Calculated properties

Calculations on HfTiS4 (Imma) with r2SCAN meta-GGA yield a formation energy of -1.7 eV atom⁻¹.
Calculations on TaTi2 (Cmmm) with HSE06 hybrid DFT yield a computed energy band gap of 0.0 eV.
With SG4, we obtain for HgZn4Te5 (Imm2) a hole effective mass (harmonic mean over directions) of 0.161 m_e.
Calculations on Zr6MoW3 (Amm2) with r²SCAN+D3(BJ) yield a computed energy band gap of 0.0 eV.
Calculations on Ge3S2SeTe3 (R3) with HISS yield a computed energy band gap of 0.0 eV.
With r2SCAN meta-GGA, we obtain for LaHgHfSb3 (P2_1/m) a ρ of 8.838 g/cm3, a mean nearest-neighbour distance of 2.976 Å, a length of lattice vector a of 8.283 Å, a cell parameter along the b axis of 4.239 Å, a lattice parameter c of 9.737 Å and a β angle of the conventional unit cell of 103.9 deg.
With r²SCAN+D3(BJ), we obtain for MgBi2F8 (C2/m) an atomic volume of 14 Å^3/atom.
Calculations on BaSrAg2Ge6 (Amm2) with r2SCAN meta-GGA yield a density of states within about 0.4 eV of the Fermi energy of 0.268 states/eV per atom, a largest normal-mode wavenumber at the simulation cell's Brillouin-zone center of 207.2 1/cm and an alloy formation enthalpy from the I4mm parent compounds SrAgGe3 and BaAgGe3 of 1.762 meV atom⁻¹.
With r²SCAN+D4, we obtain for rhombohedral Bi2Te3 (R-3m) (-1.2% uniaxial strain along [1-100]) an energy relative to the unstrained structure of 0.838 meV atom⁻¹ and a tension-positive uniaxial stress of -0.617 GPa.
With MACE-MPA-0+D3(BJ) (machine-learned potential), we obtain for In4AlN5 (I-4m2) a bulk modulus of 135 GPa.
Calculations on BaSrMgB2S6 (Cm) with DFT (PBEsol) (remark: doubtful: the cell and its end members may not have kept one structure) yield an alloy formation enthalpy from the C2/m parent compounds Ba2MgB2S6 and Sr2MgB2S6 of 2.077 meV atom⁻¹.
Calculations on CsPbInCl6 (P312) with PBEsol+D3(BJ) yield a conduction-band effective mass of 1.32 m_e.
With HISS+SOC, we obtain for MgSbO3 (R-3) a computed energy band gap of 3.5 eV.
With DFT-LDA, we obtain for In2GaSe3 (C2/m) a conduction-band effective mass of 0.14 m_e.
With SG4, we obtain for Cu2TiAs2 (P-3m1) a computed energy band gap of 0.0 eV.
With PET-MAD-S 1.6 (machine-learned potential), we obtain for Ag4Si (Im-3m) a longitudinal acoustic velocity (polycrystalline average) of 3.969 km s⁻¹, a transverse acoustic velocity vT in polycrystalline form of 2.137 km s⁻¹ and a Debye temperature ΘD from the average sound velocity of 260.9 K.